Calculated properties

We ran r2SCAN+rVV10//rev-vdW-DF2 on the reaction O2* → 2 O* on Ir(111) precovered with 9.7 O per nm² (1.03 nm² cell) (remark: the same calculation in rev-vdW-DF2 missed its lab check on clean surfaces' barriers; the barrier may be too high, as the path starts above the reactants' lowest state; the layer rearranges into a higher form than its reference, and a lower one may exist; the search may have missed a lower arrangement of the layer; any barrier to entering the layer is left out) and found that its TS energy vs. gas-phase reactant is -0.10 eV. We ran rev-vdW-DF2 on the reaction Ru(dmbd)(CO)3* → Ru(CH3C(CH)C(CH2)CH3)(CO)3* + H* on Ru(0001) precovered with 7.5 H per nm² (1.59 nm² cell, dmbd: 2,3-dimethylbutadiene) (remark: this method missed its lab check on clean surfaces' barriers; DFT didn't follow the whole path) and found that its TS energy vs. gas-phase reactant is -3.03 eV and its transition-state energy relative to that on the clean surface, both referenced to the gas phase is 0.46 eV.